Ga5PAs4 (I-4) by PET-OMat-S (machine-learned potential) -> enthalpy of formation -0.35 eV per atom
O3 Sc1 Y1 (R-3c, no. 167) by MACE-MPA-0 (machine-learned potential) -> enthalpy of formation -3.45 eV per atom
Nb1 O6 P2 (Pbca, no. 61) by SevenNet-l3i5 (machine-learned potential) -> enthalpy of formation -1.81 eV per atom
Al1 Ga1 N4 Sc2 (P3m1, no. 156) by PBEsol -> enthalpy of formation -1.34 eV per atom
Ti3Ru5RhAl3 (P4mm) by LDA (remark: doubtful: it includes the strain energy of another functional's geometry) -> enthalpy of formation -0.74 eV per atom
B2 Ga3 N5 (I-4m2, no. 119) by PET-OMat-S (machine-learned potential) -> enthalpy of formation -0.48 eV per atom
Ba1 O6 Ru2 Sr1 (Fm-3m, no. 225) by rSCAN (remark: doubtful: it includes the strain energy of another functional's geometry) -> enthalpy of formation -2.04 eV per atom
CsCl-type CaCd by r2SCAN -> enthalpy of formation -0.37 eV per atom
HfO2 (P42/nmc) by LDA -> enthalpy of formation -3.98 eV per atom [measured: HfO2 (phase not stated): formation enthalpy -271.1 kcal/mol, or -3.919 eV/atom (298 K)]
Al1 As3 Y2 (P-6m2, no. 187) by PBE (remark: doubtful: it includes the strain energy of another functional's geometry) -> enthalpy of formation -0.91 eV per atom
Pd2 Ti1 Zn1 (Fm-3m, no. 225) by PBE (remark: doubtful: it includes the strain energy of another functional's geometry) -> enthalpy of formation -0.56 eV per atom
W3 Zn4 Zr3 (Amm2, no. 38) by PBE -> enthalpy of formation 0.14 eV per atom
N3 Nb1 Ti2 (Pmmn, no. 59) by PET-MAD-S 1.6 (machine-learned potential) -> enthalpy of formation -1.72 eV per atom
Ge1 S1 Se1 (P3m1, no. 156) by PET-OMat-S+D3(BJ) (machine-learned potential) -> enthalpy of formation -0.24 eV per atom
TiNbC2 (P4/mmm) by PET-OMat-S (machine-learned potential) -> enthalpy of formation -0.73 eV per atom
B1 Co1 Ta1 (Pmmn, no. 59) by PBE -> enthalpy of formation -0.62 eV per atom
HfZrO4 (I41/a) by LDA (remark: doubtful: it includes the strain energy of another functional's geometry) -> enthalpy of formation -3.86 eV per atom
Co2 Pt1 Si6 (Immm, no. 71) by r2SCAN (remark: doubtful: it includes the strain energy of another functional's geometry) -> enthalpy of formation -0.44 eV per atom
Hf1 Pt1 S2 Se2 (Pm, no. 6) by PBE+D3(BJ) -> enthalpy of formation -0.89 eV per atom
Cu1 Ga1 In1 O4 (R3m, no. 160) by PBEsol -> enthalpy of formation -1.41 eV per atom
C5 Mo3 Ta2 (P-6m2, no. 187) by revTPSS (remark: doubtful: it includes the strain energy of another functional's geometry) -> enthalpy of formation -0.28 eV per atom
TiVMnFe (P4mm) by PBEsol -> enthalpy of formation -0.36 eV per atom
KSr2V3O10 (P4/mmm) by PBE+U -> enthalpy of formation -2.67 eV per atom
Hf1 O8 Si3 (P2, no. 3) by SevenNet-0 (machine-learned potential) -> enthalpy of formation -2.74 eV per atom
Na1 P1 Sn1 (P6_3mc, no. 186) by PBE (remark: doubtful: it includes the strain energy of another functional's geometry) -> enthalpy of formation -0.31 eV per atom
La2 Lu1 O6 Y1 (Pm, no. 6) by PBE (remark: doubtful: it includes the strain energy of another functional's geometry) -> enthalpy of formation -3.49 eV per atom
Hf1 Mo1 N2 (P-6, no. 174) by SevenNet-l3i5 (machine-learned potential) -> enthalpy of formation -1.02 eV per atom
Se3 W1 (P4/mbm, no. 127) by RPBE (remark: doubtful: it includes the strain energy of another functional's geometry) -> enthalpy of formation 0.00 eV per atom
Al2 Ba1 O6 Sn1 (P4/mmm, no. 123) by PBEsol -> enthalpy of formation -2.37 eV per atom
ordered AlAs0.5Sb0.5 (P3m1, no. 156) by PBE+D3(BJ) -> enthalpy of formation -0.22 eV per atom
delta-AuSn (P63/mmc) by r2SCAN -> enthalpy of formation -0.13 eV per atom [measured: formation enthalpy -31 kJ/mol (nickel arsenide structure)]
Br1 P1 Zn2 (P3m1, no. 156) by PBE+D3(BJ) -> enthalpy of formation -0.40 eV per atom